r²SCAN predicts that Mo at an interstitial site in tetragonal PbTiO3 has a Bader charge of the Mo atom (defect charge +1) of 1.27 e and a Bader charge of the Mo atom (defect charge 0) of 1.09 e.